First-principles data

B3Ir2 [P6_3/mmc, hexagonal] by vdW-DF3-opt1 => density of states within about 0.4 eV of the Fermi level 0.242 states/eV per atom
Hf2N4NbZr [P-6m2, hexagonal], titanium on the zirconium site, 1 in 4 by DFT (r2SCAN) => density of states within about 0.4 eV of the Fermi level 0.344 states/eV per atom
CrB-type scandium monosilicide, sodium on the scandium site, 1 in 14 by SG4 => density of states within about 0.4 eV of the Fermi level 0.525 states/eV per atom
Ni3PtSi2 [P4mm, tetragonal] by DFT (PBEsol) => density of states within about 0.4 eV of the Fermi level 0.247 states/eV per atom
Sc2TiRu3Si3 [Cm], As substituting for Si (next to 3 Ru, 4 Sc and 2 Ti), 1 in 9 by AM05 => density of states within about 0.4 eV of the Fermi level 0.449 states/eV per atom
AuNbTi [P4/nmm, tetragonal] by BEEF-vdW => density of states within about 0.4 eV of the Fermi level 0.920 states/eV per atom
Ba2InO6Re [Fm-3m, cubic], zinc on the indium site, 1 in 4 by r²SCAN+D3(BJ) => density of states within about 0.4 eV of the Fermi level 0.313 states/eV per atom, spin polarisation near the Fermi level 99.76 %, net spin moment of the cell 7 μB, largest spin moment on one atom 0.967 μB
BaMg6Zn4 [P-6m2], neutral Ba interstitial, 33-atom cell by MS0 => density of states within about 0.4 eV of the Fermi level 0.389 states/eV per atom
Co8In3Mn4Zn [Pm-3m, cubic] by DFT (PBEsol) => density of states within about 0.4 eV of the Fermi level 1.025 states/eV per atom, spin polarisation near the Fermi level 24.17 %, largest spin moment on one atom 3.145 μB, magnetocrystalline anisotropy (positive for an easy axis) 0.000 meV/atom, magnetocrystalline anisotropy per volume (positive for an easy axis) 0.000 MJ/m³, orbital moment of the most magnetic element 0.021 μB
HfB12 [Fm-3m], Ga substituting for B, 2.08% Ga by HSEsol => density of states within about 0.4 eV of the Fermi level 0.100 states/eV per atom
CGaLu [P2_1/m, monoclinic] by SG4 => density of states within about 0.4 eV of the Fermi level 0.130 states/eV per atom
Sr2AgCu3Sb4 [P-4m2], neutral Cu-on-Sb antisite (site 3 of 3), 40-atom cell by DFT (PBEsol) => density of states within about 0.4 eV of the Fermi level 0.303 states/eV per atom
Al6CuNi3 [P3m1, trigonal], zinc on the copper site, 1 in 4 by DFT (r2SCAN) => density of states within about 0.4 eV of the Fermi level 0.207 states/eV per atom
As2BiY3 [P-3m1, trigonal] by HSEsol => density of states within about 0.4 eV of the Fermi level 0.139 states/eV per atom
Fe2P4RhRu [Pm, monoclinic] by DFT (PBEsol) => density of states within about 0.4 eV of the Fermi level 0.503 states/eV per atom, spin polarisation near the Fermi level 1.69 %, shear modulus (Hill average) 114.1 GPa, Young's modulus (Hill average) 293.5 GPa, largest spin moment on one atom 0.149 μB, Poisson's ratio (Hill average) 0.286
As4IrNi3Y2 [P-4m2, tetragonal] by hybrid DFT (HSE06) => density of states within about 0.4 eV of the Fermi level 0.331 states/eV per atom
UCuSb [P63/mmc], Ta substituting for U, 1 in 12 by DFT (r2SCAN) (remark: doubtful) => density of states within about 0.4 eV of the Fermi level 0.894 states/eV per atom, spin polarisation near the Fermi level 30.49 %, net spin moment of the cell 28.39 μB, largest spin moment on one atom 2.543 μB
Al4LaY5 [P4/mmm, tetragonal] by r²SCAN+SOC => density of states within about 0.4 eV of the Fermi level 0.640 states/eV per atom
MnP-type palladium monosilicide, copper on the palladium site, 1 in 16 by HISS => density of states within about 0.4 eV of the Fermi level 0.218 states/eV per atom
BaCaPtAl [R3m], Au substituting for Pt, 25% Au by DFT (LDA) => density of states within about 0.4 eV of the Fermi level 0.923 states/eV per atom
Hf3OZr [P1, triclinic] by hybrid DFT (HSE06) => density of states within about 0.4 eV of the Fermi level 0.420 states/eV per atom
TaTi5 [P-62m, hexagonal], vanadium on the tantalum site, 1 in 6 by hybrid DFT (HSE06) => density of states within about 0.4 eV of the Fermi level 0.959 states/eV per atom
Au2Cu3 [P4/m], Pt substituting for Au, 1 in 12 by DFT (PBEsol) => density of states within about 0.4 eV of the Fermi level 0.271 states/eV per atom
α-MoB2 [P6/mmm], Ga substituting for Mo, 1 in 8 by PBEsol+D3(BJ) => density of states within about 0.4 eV of the Fermi level 0.444 states/eV per atom
A15 niobium stannide [Pm-3n, cubic], arsenic on the niobium site, 1 in 24 by hybrid DFT (HSE06) => density of states within about 0.4 eV of the Fermi level 0.678 states/eV per atom
Ba2Ga7Mg [P-4m2, tetragonal], tin on the magnesium site, 1 in 4 by hybrid DFT (HSE06) => density of states within about 0.4 eV of the Fermi level 0.233 states/eV per atom
BTeZr2 [P6_3/mmc, hexagonal], neutral zirconium vacancy, 32-atom cell by DFT (r2SCAN) => density of states within about 0.4 eV of the Fermi level 0.453 states/eV per atom
Z-phase CrNNb by LAK => density of states within about 0.4 eV of the Fermi level 0.365 states/eV per atom
Mo2Ta [P-3m1, trigonal], neutral molybdenum vacancy (next to 8 Mo), 36-atom cell by DFT (r2SCAN) => density of states within about 0.4 eV of the Fermi level 0.628 states/eV per atom
CuNbRu2 [P4/mmm, tetragonal] by hybrid DFT (HSE06) => density of states within about 0.4 eV of the Fermi level 0.624 states/eV per atom
BaMgO6SrTa [F-43m, cubic], zirconium on the strontium site, 1 in 4 by r²SCAN+SOC => density of states within about 0.4 eV of the Fermi level 0.544 states/eV per atom
Al2Cu5V [Pmmm, orthorhombic], neutral vanadium vacancy, 32-atom cell by HSE03 => density of states within about 0.4 eV of the Fermi level 0.238 states/eV per atom, spin polarisation near the Fermi level -3.15 %, net spin moment of the cell 2.626 μB, largest spin moment on one atom 2.421 μB